Simulation summary

At the r2SCAN with HSE06 band edges level, substitutional Al on the Sn site in yavapaiite-type BaO8P2Sn (at the chemical potential limit most favorable to the defect) (remark: further charges may be stable) shows a formation energy with the Fermi level at midgap of -0.10 eV.